Calculated properties

According to r²SCAN with spin–orbit coupling, orthorhombic AsCl2Rb5Se4 (space group Amm2) has a r2SCAN gap with the coupling of 1.65 eV. At the r²SCAN with spin–orbit coupling level, monoclinic AlLa5O13Si2 (space group Pm) shows a r2SCAN gap with the coupling of 4.93 eV. According to r²SCAN with spin–orbit coupling, triclinic C14H13N3O4S (space group P-1) has a r2SCAN gap with the coupling of 2.00 eV. According to r²SCAN with spin–orbit coupling, tetragonal gallium orthovanadate (space group I-4) has a r2SCAN gap with the coupling of 3.78 eV. At the r²SCAN with spin–orbit coupling level, Cs2SrCeSe4 (space group P2/m) shows a r2SCAN gap with the coupling of 0.72 eV. According to r²SCAN with spin–orbit coupling, C6H15BrN3NaO3 (space group P31c) has a r2SCAN gap with the coupling of 4.82 eV. According to r²SCAN with spin–orbit coupling, orthorhombic AtCl5Zr2 (space group Amm2) has a r2SCAN gap with the coupling of 0.31 eV. At the r²SCAN with spin–orbit coupling level, monoclinic AgInSTe (space group Cc) shows a r2SCAN gap with the coupling of 0.62 eV.